Computed values

(1 0 0) Th2S3-type titanium(III) oxide surface, 15.8 Å film by PBE → calculated band gap 0.00 eV [measured: bulk Ti2O3 (corundum, R-3c): band gap = 0.1 eV (approximate, low-temperature insulating phase)]
BaZnPF (P4/nmm), (100) surface, 4.2 Å film by vdW-DF2 → electron affinity 2.82 eV
δ-WN (P-6m2), (11-20) surface, 4.3 Å film by revPBE (remark: doubtful: it includes the strain energy of another functional's geometry) → surface energy 1.88 J/m²
rhombohedral zinc tin arsenide (R3m), neutral Zn-on-As antisite (next to 1 Sn and 3 Zn), 28-atom cell, from the pure elements by optB88-vdW (remark: doubtful: it includes the strain energy of another functional's geometry) → formation energy 1.55 eV
triclinic Zn$_{3}$CdHg$_{2}$S$_{6}$ (P1) by GLLB-SC → calculated band gap 1.94 eV
(11-20) rhombohedral KNdO$_{2}$ surface (R-3m), 3.6 Å film by PBE → surface energy 0.67 J/m²
monoclinic lithium metatitanate (C2/c) by MACE-MPA-0 (machine-learned potential) → volume 9.0 Å³ per atom
hexagonal sodium phosphide by PBE → calculated widest gap near the Fermi level 0.421 eV, calculated gap between filled and empty levels 0.421 eV